First-principles data

hübnerite (MnWO4) / Boltzmann equation in r2SCAN+rVV10 / off-diagonal share of the phonon thermal conductivity at 300 K (r2SCAN including dispersion interactions): 4.63 % / mean fractional phonon linewidth ⟨Γ/ω⟩ at T = 300 K from vdW-corrected r²SCAN: 1.8 %
FeSi-type RuGe / Boltzmann equation in r2SCAN+rVV10 / off-diagonal share of the phonon thermal conductivity at 300 K (r2SCAN including dispersion interactions): 1.70 % / max-to-min anisotropy ratio of the phonon thermal conductivity at 300 K from r²SCAN BTE calculations: 1.00 / lowest principal lattice thermal conductivity at 300 K from the phonon Boltzmann equation with r2SCAN force constants: 9.19 W m⁻¹ K⁻¹ / mean fractional phonon linewidth ⟨Γ/ω⟩ at T = 300 K from vdW-corrected r²SCAN: 0.7 % / average lattice thermal conductivity at 300 K from the Boltzmann transport equation with r2SCAN: 9.19 W m⁻¹ K⁻¹
CuHg$_2$AlTe$_4$ (space group Pmn2$_1$) / Boltzmann equation in r2SCAN+rVV10 / off-diagonal share of the phonon thermal conductivity at 300 K (r2SCAN including dispersion interactions): 7.90 % / max-to-min anisotropy ratio of the phonon thermal conductivity at 300 K from r²SCAN BTE calculations: 1.66 / lowest principal lattice thermal conductivity at 300 K from the phonon Boltzmann equation with r2SCAN force constants: 0.83 W m⁻¹ K⁻¹ / mean fractional phonon linewidth ⟨Γ/ω⟩ at T = 300 K from vdW-corrected r²SCAN: 4.4 % / average lattice thermal conductivity at 300 K from the Boltzmann transport equation with r2SCAN: 1.07 W m⁻¹ K⁻¹
Rb$_2$GeS$_3$ (space group C2/m) / Boltzmann equation in r2SCAN+rVV10 / off-diagonal share of the phonon thermal conductivity at 300 K (r2SCAN including dispersion interactions): 21.57 % / max-to-min anisotropy ratio of the phonon thermal conductivity at 300 K from r²SCAN BTE calculations: 1.68 / lowest principal lattice thermal conductivity at 300 K from the phonon Boltzmann equation with r2SCAN force constants: 0.52 W m⁻¹ K⁻¹ / mean fractional phonon linewidth ⟨Γ/ω⟩ at T = 300 K from vdW-corrected r²SCAN: 6.0 % / average lattice thermal conductivity at 300 K from the Boltzmann transport equation with r2SCAN: 0.70 W m⁻¹ K⁻¹
In$_6$S$_7$ (space group P2$_1$/m) / Boltzmann equation in r2SCAN+rVV10 / off-diagonal share of the phonon thermal conductivity at 300 K (r2SCAN including dispersion interactions): 32.19 % / max-to-min anisotropy ratio of the phonon thermal conductivity at 300 K from r²SCAN BTE calculations: 2.33 / lowest principal lattice thermal conductivity at 300 K from the phonon Boltzmann equation with r2SCAN force constants: 0.55 W m⁻¹ K⁻¹ / mean fractional phonon linewidth ⟨Γ/ω⟩ at T = 300 K from vdW-corrected r²SCAN: 4.6 % / average lattice thermal conductivity at 300 K from the Boltzmann transport equation with r2SCAN: 0.85 W m⁻¹ K⁻¹
Cu$_2$HgGeTe$_2$Se$_2$ (space group C2) / Boltzmann equation in r2SCAN+rVV10 / off-diagonal share of the phonon thermal conductivity at 300 K (r2SCAN including dispersion interactions): 4.56 % / mean fractional phonon linewidth ⟨Γ/ω⟩ at T = 300 K from vdW-corrected r²SCAN: 3.0 %
Al$_2$Te$_3$ (space group Cc) / Boltzmann equation in r2SCAN+rVV10 / off-diagonal share of the phonon thermal conductivity at 300 K (r2SCAN including dispersion interactions): 1.72 % / max-to-min anisotropy ratio of the phonon thermal conductivity at 300 K from r²SCAN BTE calculations: 1.55 / lowest principal lattice thermal conductivity at 300 K from the phonon Boltzmann equation with r2SCAN force constants: 2.67 W m⁻¹ K⁻¹ / mean fractional phonon linewidth ⟨Γ/ω⟩ at T = 300 K from vdW-corrected r²SCAN: 0.9 % / average lattice thermal conductivity at 300 K from the Boltzmann transport equation with r2SCAN: 3.22 W m⁻¹ K⁻¹
AgInTeSe (space group I2$_1$2$_1$2$_1$) / Boltzmann equation in r2SCAN+rVV10 / off-diagonal share of the phonon thermal conductivity at 300 K (r2SCAN including dispersion interactions): 15.01 % / max-to-min anisotropy ratio of the phonon thermal conductivity at 300 K from r²SCAN BTE calculations: 1.25 / lowest principal lattice thermal conductivity at 300 K from the phonon Boltzmann equation with r2SCAN force constants: 0.63 W m⁻¹ K⁻¹ / mean fractional phonon linewidth ⟨Γ/ω⟩ at T = 300 K from vdW-corrected r²SCAN: 6.5 % / average lattice thermal conductivity at 300 K from the Boltzmann transport equation with r2SCAN: 0.71 W m⁻¹ K⁻¹